Calculated properties

Within DFT-LDA, TaVS5 (space group Pm) is found to have a minimum first-shell coordination distance d_min of S of 2.190 Å and a maximum first-shell S–neighbour separation r_max of 2.374 Å.
Mo4SSeTe6 (space group Pm) was studied in rev-vdW-DF2, where its minimum first-shell coordination distance d_min of S equals 2.416 Å and its maximum first-shell S–neighbour separation r_max equals 2.441 Å.
Mo4S3Se5 (space group Pm) was studied in PBE+D3(BJ), where its minimum first-shell coordination distance d_min of S equals 2.396 Å and its maximum first-shell S–neighbour separation r_max equals 2.404 Å.
Within PBE+D3(BJ), WSSe (space group Pm) is found to have a minimum first-shell coordination distance d_min of S of 2.402 Å and a maximum first-shell S–neighbour separation r_max of 2.418 Å.
W2MoS3Se3 (space group Cm) was studied in PBE+D3(BJ), where its minimum first-shell coordination distance d_min of S equals 2.404 Å and its maximum first-shell S–neighbour separation r_max equals 2.418 Å.
Within rev-vdW-DF2, Ge4SSe2Te (space group Pm) is found to have a minimum first-shell coordination distance d_min of S of 2.422 Å and a maximum first-shell S–neighbour separation r_max of 2.525 Å.
WMo3S5Se3 (space group Cm) was studied in PBE+D3(BJ), where its minimum first-shell coordination distance d_min of S equals 2.398 Å and its maximum first-shell S–neighbour separation r_max equals 2.414 Å.
Ta4S3Se5 (space group Pm) was studied in PBE+D3(BJ), where its minimum first-shell coordination distance d_min of S equals 2.452 Å and its maximum first-shell S–neighbour separation r_max equals 2.480 Å.
Within DFT (PBE), Na2Bi2S3Te (space group Cm) is found to have a minimum first-shell coordination distance d_min of S of 2.807 Å and a maximum first-shell S–neighbour separation r_max of 3.267 Å.